| Compound | Symmetry | System | Theory | Remark | Result |
|---|---|---|---|---|---|
| Pb2Hg4Se3S3 | P1 | - | r2SCAN | - | hole mass (harmonic mean over directions) 1.112 m_e |
| H2 Rb2 S1 | I4/mmm, No. 139 | - | PBEsol | doubtful | hole mass (harmonic mean over directions) 2.251 m_e |
| PbGe3Sn2S2Se4 | Amm2 | - | rev-vdW-DF2 | doubtful: the gap is so narrow that the bands may be inverted | hole mass (harmonic mean over directions) 0.179 m_e |
| Cs4 F5 Rb1 | C2/m, No. 12 | - | r2SCAN | doubtful | hole mass (harmonic mean over directions) 2.398 m_e |
| Br1 Ca1 O1 | C2/m, No. 12 | - | r2SCAN+D3(BJ) | doubtful | hole mass (harmonic mean over directions) 1.165 m_e |
| Cs2TlInTe2 | Pm | 1 + 1 superlattice | AK13 | doubtful | hole mass (harmonic mean over directions) 1.580 m_e |
| Zn5In2S8 | I-4m2 | - | r2SCAN | - | hole mass (harmonic mean over directions) 0.581 m_e |
| CsCuS | Cmcm | - | MS-PBEl | doubtful | hole mass (harmonic mean over directions) 0.986 m_e |
| N1 O1 Sr1 Y1 | P4/mmm, No. 123 | - | PBEsol | - | hole mass (harmonic mean over directions) 0.247 m_e; shear modulus (Hill average) 90.11 GPa; Young's modulus (Hill average) 219.2 GPa; elastic constant C11 267.9 GPa; elastic constant C12 86.09 GPa |
| Ba1 Br2 H1 | P2/m, No. 10 | - | r2SCAN+D4 | doubtful | hole mass (harmonic mean over directions) 0.965 m_e |
| KCuAl2Se4 | I-4 | - | r2SCAN | - | hole mass (harmonic mean over directions) 1.534 m_e |
| I1 Na1 O6 Sr2 | R3̄, No. 148 | - | rMGGAC | doubtful | hole mass (harmonic mean over directions) 2.723 m_e |
| As4 Cd1 Ga2 Ge1 | I4̄2m, No. 121 | - | LAK | - | hole mass (harmonic mean over directions) 0.150 m_e |
| Ag2MgSnS3Se | Cm | - | LDA | doubtful: the gap is so narrow that the bands may be inverted | hole mass (harmonic mean over directions) 0.151 m_e |
| Hg1 Pb2 S5 Sn2 | Cm, No. 8 | - | WC | - | hole mass (harmonic mean over directions) 0.313 m_e |
| TaRhGe | F-43m | - | LDA | doubtful | hole mass (harmonic mean over directions) 0.475 m_e |